Calculated properties

At the DFT-r2SCAN level, a neutral Zn-on-Mg antisite defect (next to 1 Au, 3 Mg and 12 Zn) in Mg3AuZn8 [Cm, monoclinic] (cell size N_atoms = 36) shows a density of states within about 0.4 eV of the Fermi level of 0.223 states/eV per atom.

At the DFT-r2SCAN level, Al replacing Si (next to 2 Hf, 2 Mo and 2 Pt) in HfMoPt4Si6 [Pm, monoclinic] (1 in every 12 substituted) shows a density of states within about 0.4 eV of the Fermi level of 0.291 states/eV per atom.

At the DFT-PBEsol level, a neutral vacancy on the Bi sublattice in Y5Bi4S [I4/m, tetragonal] (cell size N_atoms = 30) shows a density of states within about 0.4 eV of the Fermi level of 0.360 states/eV per atom.

According to HSE12, Zn replacing Pd in Ta3Pd [Pm-3n, cubic] (1 in every 8 substituted) has a density of states within about 0.4 eV of the Fermi level of 0.611 states/eV per atom.

According to r²SCAN+D3(BJ), a neutral vacancy on the S sublattice (next to 2 Mo and 1 V) in VMo2TaS8 [Pmm2, orthorhombic] (cell size N_atoms = 24) has a density of states within about 0.4 eV of the Fermi level of 0.431 states/eV per atom.

At the SOGGA11 level, Sc3Hf2ZrN6 [C2/m, monoclinic] shows a density of states within about 0.4 eV of the Fermi level of 0.228 states/eV per atom.

At the DFT (LDA) level, Ag replacing Sb in famatinite Cu3SbS4 [I-42m, tetragonal] (1 in every 4 substituted) shows a density of states within about 0.4 eV of the Fermi level of 0.420 states/eV per atom.

According to DFT-r2SCAN, Mo replacing Sb in Cu3SbTe4 [Pmn21, orthorhombic] (1 in every 4 substituted) has a density of states within about 0.4 eV of the Fermi level of 0.373 states/eV per atom.

According to DFT-r2SCAN, Zr5AgSn3 [P63/mcm, hexagonal] has a density of states within about 0.4 eV of the Fermi level of 0.672 states/eV per atom.

At the DFT-r2SCAN level, Zn substituting for Cu (next to 8 Al and 3 Ni) in Ni2Cu4Al9 [P-3m1] (1 in 12) shows a density of states within about 0.4 eV of the Fermi level of 0.218 states/eV per atom.

At the DFT (LDA) level, a neutral Ni-on-Al antisite defect (next to 6 Ni) in Zr2PdNi3Al2 [P3m1, trigonal] (cell size N_atoms = 32) shows a density of states within about 0.4 eV of the Fermi level of 0.646 states/eV per atom.

At the r²SCAN+rVV10 level, Si substituting for Al (next to 6 Al, 2 Nb and 4 Ti) in Ti4NbAl5 [Cm] (1 in 15) shows a density of states within about 0.4 eV of the Fermi level of 0.699 states/eV per atom.

At the r²SCAN+SOC level, Hf2Zr2PtAu3 [I4mm, tetragonal] shows a density of states within about 0.4 eV of the Fermi level of 0.567 states/eV per atom and an energy of mixing from HfZrAu2 and HfZrPt2 in the P4mm structure of 1.970 meV/atom.

At the rVV10 level, a neutral native Zr interstitial in ordered Zr0.2Ti0.8S2 [P-3m1, trigonal] (cell size N_atoms = 45) shows a density of states within about 0.4 eV of the Fermi level of 0.425 states/eV per atom.

At the DFT (LDA) level, CaGe2P2 [C2/m, monoclinic] shows a density of states within about 0.4 eV of the Fermi level of 0.121 states/eV per atom.

According to HSE12s, PtCoCu2Al4 [I4/mmm, tetragonal] has a density of states within about 0.4 eV of the Fermi level of 0.235 states/eV per atom.

According to DFT-r2SCAN, Pd replacing Ni in MoRu2Ni [P4/mmm, tetragonal] (1 in every 8 substituted) has a density of states within about 0.4 eV of the Fermi level of 0.764 states/eV per atom.

At the rVV10 level, a neutral Se vacancy (site 6 of 9) in HfPt4Se9Te [P3m1] (45-atom cell) shows a density of states within about 0.4 eV of the Fermi level of 0.315 states/eV per atom.

At the HISS level, Hf3ZrTaS10 [P3m1, trigonal] shows a density of states within about 0.4 eV of the Fermi level of 0.154 states/eV per atom.

According to r²SCAN+SOC, a neutral native La interstitial in La2Rh2Au [P4/mbm, tetragonal] (cell size N_atoms = 30) has a density of states within about 0.4 eV of the Fermi level of 0.570 states/eV per atom.

At the MS-B86bl level, δ-Pd2Al3 [P-3m1] shows a density of states within about 0.4 eV of the Fermi level of 0.235 states/eV per atom.

At the r²SCAN+SOC level, a neutral vacancy on the Ir sublattice (site 2 of 3) in TaIr5 [Cmmm, orthorhombic] (cell size N_atoms = 36) shows a density of states within about 0.4 eV of the Fermi level of 0.684 states/eV per atom.

At the HSE12s level, a neutral Ti-on-Al antisite defect in TiIrCuAl [F-43m, cubic] (cell size N_atoms = 32) shows a density of states within about 0.4 eV of the Fermi level of 0.538 states/eV per atom.

According to LAK, Cr replacing Ge in Zr5Ge3 [P63/mcm, hexagonal] (16.7% Cr substitution) has a density of states within about 0.4 eV of the Fermi level of 0.653 states/eV per atom.

According to DFT-PBEsol, a neutral Fe-on-Mg antisite defect in MgLa2FeO6 [R-3, rhombohedral] (cell size N_atoms = 40) has a density of states within about 0.4 eV of the Fermi level of 0.374 states/eV per atom, a spin polarisation near the Fermi level of -92.73 %, a net spin moment of the cell of 12 μB and a largest spin moment on one atom of 3.304 μB.

At the DFT-r2SCAN level, Pd8SbTe2 [C2/m, monoclinic] shows a density of states within about 0.4 eV of the Fermi level of 0.445 states/eV per atom.

According to DFT-r2SCAN, a neutral vacancy on the N sublattice in Sr2PtAuN [P4/mmm, tetragonal] (cell size N_atoms = 30) has a density of states within about 0.4 eV of the Fermi level of 0.447 states/eV per atom.

According to DFT-HSE06, NiAuSnSb [P3m1, trigonal] has a density of states within about 0.4 eV of the Fermi level of 0.310 states/eV per atom.

At the DFT-r2SCAN level, Ir2Co2PbGeO12 [P31m] (remark: doubtful) shows a density of states within about 0.4 eV of the Fermi level of 0.474 states/eV per atom, a spin polarisation near the Fermi level of -37.31 % and a largest spin moment on one atom of 0.869 μB.

According to DFT-HSE06, a neutral Ti vacancy in TiNiSi4 [C2/m] (36-atom cell) has a density of states within about 0.4 eV of the Fermi level of 0.258 states/eV per atom.

According to DFT-HSE06, N replacing C (site 2 of 2) in HfNb4C3 [P63/mmc, hexagonal] (5.56% N substitution) has a density of states within about 0.4 eV of the Fermi level of 0.400 states/eV per atom.

According to r²SCAN+D3(BJ), VWN2 [P3m1, trigonal] has a density of states within about 0.4 eV of the Fermi level of 0.415 states/eV per atom.